{"compound": "hydroxylated β-Ga2O3(010) surface with 5.8 terminal and 5.8 bridging OH groups per nm²", "system": "surface Ga atom (bonded to 5 O, and to O of the adsorbate; 1.7 Å below the adsorbate-free surface's top heavy atom) beside the adsorbed product of the step O-H* + AlMe2(OiPr) → O-AlMe(OiPr)* + CH4, coverage 0.73 × 10¹⁴ cm⁻²", "method": "HSE06 ΔSCF on r²SCAN+rVV10 geometries", "remark": "its lab check passed, but had no case like this; the product may have lower forms", "ΔE_B(Ga 2p3/2) relative to the substrate line [eV]": 0.04}